Simulation summary

crystal & space group & case & theory & remark & result \\
\hline
clean Cu$_{2}$O(111) slab & - & O atom (bonded to H and C; donating an H bond to O) of intact adsorbed hexafluoroacetylacetone (enol), surface coverage 0.81 nm⁻² & r²SCAN on r²SCAN+rVV10 geometries & another termination may be more stable; the surface is metastable, as it has a lower form; includes a rearrangement of the slab; at best metastable, as a reacted form is lower & ground-state QTAIM charge of O -1.24 e; QTAIM charge of O in the presence of the core hole, including the hole's charge -0.75 e; gain in QTAIM electron population of the adsorbate due to the core hole (exaggerates the charge transfer) 0.29 \\
baddeleyite (zirconium oxide) & - & niobium–magnesium complex (Nb$_\text{Zr}$–Mg$_\text{Zr}$), q = -1 & r2SCAN & - & net Bader charge of one oxygen atom located 3.0 Å from the centre of the defect -1.33 e; net Bader charge of one oxygen atom located 3.2 Å from the centre of the defect -1.32 e; net Bader charge of one oxygen atom located 3.6 Å from the centre of the defect -1.32 e; net Bader charge of one oxygen atom located 3.9 Å from the centre of the defect -1.35 e; q$_{Bader}$(O) averaged over 2 atoms 4.1 Å from the defect center -1.36 e; net Bader charge of one zirconium atom located 4.3 Å from the centre of the defect 2.65 e \\
wurtzite beryllium monoxide & - & fluorine–fluorine complex (F$_\text{O}$–F$_\text{O}$), q = 0 & r2SCAN & leaves out electrons in basins with no nucleus & net Bader charge of one oxygen atom located 3.9 Å from the centre of the defect -1.74 e; net Bader charge of one beryllium atom located 3.9 Å from the centre of the defect 1.71 e; net Bader charge of one oxygen atom located 4.0 Å from the centre of the defect -1.71 e \\
hafnium zirconate & Pc & tantalum–magnesium complex (Ta$_\text{Hf}$–Mg$_\text{Hf}$), defect with net charge -1 in the polar orthorhombic polymorph, (001) planes occupied alternately by hafnium and zirconium & r2SCAN & - & q$_{Bader}$(O) averaged over 2 atoms 3.0 Å from the defect center -1.35 e; net Bader charge of one oxygen atom located 3.2 Å from the centre of the defect -1.30 e; net Bader charge of one zirconium atom located 3.3 Å from the centre of the defect 2.65 e; net Bader charge of one oxygen atom located 3.7 Å from the centre of the defect -1.31 e; net Bader charge of one oxygen atom located 3.8 Å from the centre of the defect -1.36 e; q$_{Bader}$(O) averaged over 2 atoms 3.9 Å from the defect center -1.33 e \\
amorphous ZrO$_{2}$ layer contacted on both sides by Pt(111) & - & O atom (bonded to 3 Zr at 2.15 to 2.46 Å and 1 Pt at 2.16 Å; 2.2 Å into the amorphous ZrO2 from the electrode's outer plane) in a stack & r2SCAN & one small model of the interface & ground-state QTAIM charge of O -1.23 e; number of extra electrons on the core-ionised atom in bands within approximately 1 eV of the Fermi level -0.01 \\
hydroxylated monoclinic HfO2(-111), with 2.3 terminal OH, 2.3 bridging OH and 2.3 H2O per nm² & - & O atom (in C5H7O2; bonded to C, and to Hf of the surface) of reacted acetylacetone (enol) (split into C5H7O2 (on Hf) and H (on O)), coverage 0.76 per nm² & r²SCAN on r²SCAN+rVV10 geometries & other products may be lower & ground-state QTAIM charge of O -1.27 e; QTAIM charge of O in the presence of the core hole, including the hole's charge -0.76 e; gain in QTAIM electron population of the adsorbate due to the core hole (exaggerates the charge transfer) 0.17 \\
anatase (titanium(IV) oxide) & - & bismuth replacing titanium, q = -1 & r2SCAN & - & q$_{Bader}$(O) averaged over 4 atoms 2.2 Å from the defect center -1.16 e; q$_{Bader}$(O) averaged over 2 atoms 2.3 Å from the defect center -1.17 e; q$_{Bader}$(Ti) averaged over 4 atoms 3.2 Å from the defect center 2.31 e; q$_{Bader}$(Ti) averaged over 4 atoms 3.9 Å from the defect center 2.31 e; net Bader charge of one oxygen atom located 3.9 Å from the centre of the defect -1.17 e; q$_{Bader}$(O) averaged over 2 atoms 4.4 Å from the defect center -1.15 e \\
α-aluminium oxide & - & hydrogen–hafnium complex (H$_\text{i}$–Hf$_\text{Al}$), q = -2 & r2SCAN & the vacancy's electrons may be shared out unevenly & net Bader charge of one oxygen atom located 1.2 Å from the centre of the defect -1.58 e; net Bader charge of one aluminum atom located 1.8 Å from the centre of the defect 2.48 e; net Bader charge of one aluminum atom located 2.2 Å from the centre of the defect 2.48 e; net Bader charge of one oxygen atom located 2.3 Å from the centre of the defect -1.62 e; net Bader charge of one aluminum atom located 2.3 Å from the centre of the defect 2.06 e; q$_{Bader}$(O) averaged over 2 atoms 2.6 Å from the defect center -1.58 e \\